Simulation summary

Task: estimate the DFT-HSE06 result for Si on Hf's site next to interstitial N in monoclinic HfO2 in P21/c (in its lowest form at each charge) (remark: not checked against measurements).
Answer: lowest principal value of the elastic dipole (positive if it expands the crystal) (charge -1, Fermi level at the valence band top) 0.9 eV, middle principal value of the elastic dipole (positive if it expands the crystal) (charge -1, Fermi level at the valence band top) 10.1 eV and highest principal value of the elastic dipole (positive if it expands the crystal) (charge -1, Fermi level at the valence band top) 21.1 eV

Q: What does DD-r²SCAN give for interstitial H in 4H-SiC in P63mc (in its lowest form at each charge) (remark: not checked against measurements)?
A: The lowest principal value of the elastic dipole (positive if it expands the crystal) (charge -1, Fermi level at the valence band top) is 2.2 eV, the middle principal value of the elastic dipole (positive if it expands the crystal) (charge -1, Fermi level at the valence band top) is 2.2 eV and the highest principal value of the elastic dipole (positive if it expands the crystal) (charge -1, Fermi level at the valence band top) is 7.0 eV.

Q: What does DFT-r2SCAN give for a hydrogen–titanium defect pair (H(i)–Ti(Al)) in Al1 N1 (energetically preferred configuration in each charge state) (remark: not checked against measurements)?
A: The lowest principal value of the elastic dipole (positive if it expands the crystal) (charge -1, Fermi level at the valence band top) is 4.8 eV, the middle principal value of the elastic dipole (positive if it expands the crystal) (charge -1, Fermi level at the valence band top) is 14.6 eV and the highest principal value of the elastic dipole (positive if it expands the crystal) (charge -1, Fermi level at the valence band top) is 14.7 eV.

Task: estimate the DFT-r2SCAN result for a zinc–arsenic defect pair (Zn(Si)–As(Si)) in Si (energetically preferred configuration in each charge state) (remark: the spin is unsure).
Answer: lowest principal value of the elastic dipole (positive if it expands the crystal) (charge +1, Fermi level at the valence band top) 0.2 eV, middle principal value of the elastic dipole (positive if it expands the crystal) (charge +1, Fermi level at the valence band top) 0.2 eV and highest principal value of the elastic dipole (positive if it expands the crystal) (charge +1, Fermi level at the valence band top) 7.7 eV